Computed values

At the r2SCAN level, the (111) surface of HoTl in Pm-3m shows a WF of 3.7 eV.
At the r2SCAN level, the (101̄0) surface of Hf₃ZrN₄ in P6₃/mmc shows a WF of 2.8 eV.
According to r2SCAN, the (10-13) surface of HoHfB4 in P6/mmm has a WF of 3.2 eV.
According to r2SCAN, the (111) surface of L12 Ni₃Ge in Pm3̄m has a WF of 4.9 eV.
According to r2SCAN, the (210) surface of MnOs in Pm-3m has a WF of 4.4 eV.
At the r2SCAN level, the (111) surface of BaCuTe2 in P4/nmm shows a WF of 4.5 eV.
According to PBEsol, the (210) surface of CoGe2 in Cmce (no spin) has a WF of 4.7 eV.
According to r2SCAN, the (151) surface of HfGaGe in Cmcm has a WF of 4.0 eV.
At the r2SCAN+rVV10 level, the (101̄7) surface of Sn₄As₃ in R3̄m shows a WF of 4.2 eV.
At the r2SCAN+rVV10 level, the (110) surface of Li₂SrBi₂ in P4/nmm shows a WF of 3.9 eV.
At the r2SCAN level, the (100) surface of HfNi₂ZnAl₄ in I4/mmm (spin-unpolarized) shows a WF of 4.4 eV.
At the r2SCAN level, the (0001) surface of YScB₄ in P6/mmm shows a WF of 3.2 eV.
According to r2SCAN, the (001) surface of Y₂Ni in Pnma (spin-unpolarized) has a WF of 2.6 eV.
At the r2SCAN level, the (201) surface of Ta₃Be₂ in P4/mbm shows a WF of 4.7 eV.
According to r2SCAN, the (101) surface of Cu₄FeGe₂S₇ in C2 has a WF of 5.5 eV.
At the r2SCAN level, the (110) surface of Y₅Ir₄Ge₁₀ in P4/mbm shows a WF of 3.5 eV.
According to r2SCAN+rVV10, the (101) surface of BiMnO3 in Pnma has a WF of 3.7 eV.
According to r2SCAN, the (041) surface of Mn₂CoB₂ in Cmmm has a WF of 4.5 eV.
At the r2SCAN level, the (110) surface of Pu₂AlSi₂ in Immm shows a WF of 4.1 eV.
At the r2SCAN level, the (011̄) surface of Cu₅Au₄Al in P1̄ shows a WF of 4.7 eV.
At the r2SCAN level, the (112̄0) surface of CaZn₅ in P6/mmm shows a WF of 3.9 eV.
According to r2SCAN+rVV10, the (011̄) surface of CuS₂Br₆ in P1̄ has a WF of 5.6 eV.
At the r2SCAN level, the (111) surface of Eu2RhH6 in Fm-3m shows a WF of 1.4 eV.
According to r2SCAN+rVV10, the (210) surface of BaBi3 in Pm-3m has a WF of 3.5 eV.
At the r2SCAN+rVV10 level, the (302̄) surface of SrPt₂As₂ in P2₁/c shows a WF of 3.9 eV.
At the r2SCAN level, the (011̄8) surface of Sc₄Zn₃Ga in R3̄m shows a WF of 4.0 eV.
At the r2SCAN+rVV10 level, the (201) surface of Sc₄SbTe₃ in Cmmm shows a WF of 3.3 eV.
According to r2SCAN, the (001) surface of Ti₄BN₂ in Cmcm has a WF of 3.9 eV.
At the r2SCAN level, the (201̄) surface of LiCa₃Ga₃ in C2/m shows a WF of 2.7 eV.
According to r2SCAN, the (211) surface of MgFeCo in Imma has a WF of 4.0 eV.
At the r2SCAN level, the (201) surface of HfSb in P213 shows a WF of 4.1 eV.
According to PBEsol, the (203) surface of ThMg in P4/nmm has a WF of 3.7 eV.